First-principles data

bare monoclinic ZrO2(-111), F atom (bonded to Zr of the surface) of reacted ClF3 (split into ClF (on O and Zr) and 2 × F (on Zr)), coverage 0.75 per nm² by PBEsol ΔSCF on r²SCAN+rVV10 geometries (remark: its lab check passed, but had no case like this; other products may be lower) -> F 1s binding energy (referenced to the vacuum level of the adsorbate-free surface, calibrated to one measured line) 688.75 eV
interstitial O in amorphous In-Ga-Zn oxide (In:Ga:Zn = 2:1:3), at a site where it rests at charge 0 as a peroxide ion, with O bonded to Zn at 2.14 Å, In at 2.27 Å, In at 2.34 Å, and O bonded to Zn at 2.06 Å, Zn at 2.07 Å, Ga at 2.23 Å by DD-PBE0 (remark: a learned potential made the glass; not checked against measurements, and a related check on crystals missed; one site in one model; includes a lasting rearrangement of the glass) -> (0/2−) level's depth below the conduction band minimum 0.50 eV, (0/2−) level relative to the valence band maximum 2.51 eV